First-principles data

Q: What does GGA-PBEsol give for trigonal MgSiAs2 (P3m1, trigonal)?
A: The cell volume per atom is 23.9 Å³/atom.

Q: What does SevenNet-l3i5 (machine-learned potential) give for ZrGe2S2O4 (P1)?
A: The cell volume per atom is 18.4 Å³/atom.

Task: estimate the optB86b-vdW result for Mn3SnC (Pm-3m).
Answer: cell volume per atom 11.6 Å³/atom

Q: What does WC give for hexagonal PtSrAs (P63/mmc, hexagonal)?
A: The cell volume per atom is 23.4 Å³/atom.